tetragonal Na2HgSe2 in No. 139
functional: PBEsol
formation energy: -0.69 eV per atom

orthorhombic Sc2InGaN4 in No. 65
functional: PET-OMat-S (machine-learned potential)
formation energy: -0.86 eV per atom

Cu3Au-type NbIr3
functional: SCAN
formation energy: -0.76 eV per atom

cubic Y4As3P in No. 221
functional: PET-OMAD-S (machine-learned potential)
formation energy: -1.61 eV per atom

Ti2MoCN2 in I4mm
functional: r2SCAN
formation energy: -1.14 eV per atom

orthorhombic Sc2GaN3 in No. 71
functional: PBEsol
formation energy: -1.42 eV per atom

NaCl-type cadmium telluride
functional: PBEsol
formation energy: -0.26 eV per atom
observed: CdTe (β, F-43m): formation enthalpy -100 kJ/mol, or -0.52 eV/atom

trigonal HgAl2C2 in No. 164
functional: r2SCAN
formation energy: 0.40 eV per atom